DFT results

formula; space group; functional; calculated Eg [eV]
manganese indium molybdenum selenide Mn2InMo3Se8; R-3m; HSE06 hybrid DFT; 1.32
ordered Mg0.2Zn0.8Te; P3m1; evGW0; 2.74
lanthanum bismuth telluride LaBi3Te6; P2_1/m; HSE06 hybrid DFT; 1.13
RbCO; I4/mmm; r2SCAN meta-GGA; 2.67